Simulation summary

Calculations on Cu₄AgDy (F4̄3m) (under biaxial strain of +2% in the (111) plane) with DFT-PBEsol (remark: doubtful: the reference from which the result counts may be unsound) yield a ΔE vs. the undeformed cell of -10.22 meV/atom.
With DFT-r2SCAN, we obtain for ZnCu₂GeS₄ (Ama2) (under biaxial strain of +1.5% in the (100) plane) a volume per atom of 19.1 Å3/atom.
With DFT-PBEsol, we obtain for RhNi3Cu3Al (R3m) a ΔE_f of -0.09 eV atom⁻¹.
With DD-RSH-CAM, we obtain for ZrAuPO₅ (C2/c) a computed band gap of 5.16 eV.
With DFT-r2SCAN, we obtain for Ge₂Si (I4/mcm) a ΔE_f of 0.62 eV atom⁻¹.
With PBEsol+DMFT, we obtain for AuPd₂Te₆ (P3̄1m) a computed band gap of 0.00 eV.
Calculations on LiNaFr₂Te₂ (P4̄m2) with PET-MAD-S 1.6 (machine-learned potential) yield a B_0 of 14 GPa.
With DFT (LDA), we obtain for Ni₆CoMn (Pmm2) a density of electronic states g(E) within roughly 0.2 eV on either side of the Fermi level of 1.227 states/eV per atom, a spin polarization ratio near the Fermi energy of -48.89 % and a largest single-site spin moment (m_max) of 2.750 μB.